DFT results

HCl adsorbed on Mo(110) precovered with 8.0 Cl per nm², 1.12 nm² cell by r2SCAN+rVV10//rev-vdW-DF2 (remark: the same calculation in rev-vdW-DF2 missed its lab check on clean surfaces; an adsorbed state may be short-lived; it binds differently on the clean surface) => adsorption energy difference from the bare surface (positive if weaker) 0.22 eV
RuCl2(CO) adsorbed on Ru(0001) with an O precoverage of 9.8 nm⁻², 1.02 nm² cell by rev-vdW-DF2 (remark: this method missed its lab check on clean surfaces; the layer rearranges into a higher form than its reference, and a lower one may exist; an adsorbed state may be short-lived) => adsorption energy difference from the bare surface (positive if weaker) 1.65 eV